With PBEsol, we obtain for a thin (100)-oriented layer of CaInN (about 11 Å thick (on the ordered crystal's own axes)) an electron work function of 3.12 eV.
Calculations on orthorhombic nickel monogermanide(0 1 0) (space group Pnma) (3.4 Å film) with LDA yield an electron work function of 5.03 eV.
Calculations on the (101) surface of Sc3RhCo2 (space group P4/mmm) (11.8 Å film) with HSE06 (remark: doubtful) yield an electron work function of 3.47 eV.
Calculations on Ti₄TaRu₅(1 1 0) (space group P4/mmm) (4.3 Å film) with r2SCAN+SOC yield an electron work function of 4.41 eV.
With PBEsol, we obtain for the (11-20) surface of Zr4CSb2As (space group P-3m1) (7.2 Å film) an electron work function of 4.01 eV.
With PBEsol, we obtain for RuNiCu(0 1 0) (space group Imm2) (9.0 Å film) an electron work function of 5.11 eV.
With LAK, we obtain for the (0001) surface of MoGe2 (space group P6222) (13.5 Å film) an electron work function of 4.19 eV.
Calculations on PdNi₃(10-10) (space group R-3m) (4.4 Å film) with r2SCAN yield an electron work function of 4.62 eV.